compound, system, functional, remark, nuclear quadrupole coupling constant C_Q of ¹⁷O [MHz]
low-density a-InGaZnO4 (ρ = 5.24 g/cm³), "O atom (bonded to 1 Ga and 2 Zn; 3.60 Å from the defect) at an O vacancy holding one H (charge -1; as H on metal; the missing O was bonded to 2 In and 2 Zn; nearest metals In at 1.5 Å, In at 2.1 Å, Zn at 2.5 Å, Zn at 2.6 Å and Ga at 3.9 Å)", HSE06 on r2SCAN geometries, "such values missed their lab check; a learned potential made the glass; metals trap two of the electrons, and in HSE06 such forms are almost never as stable as charge +1", 5.17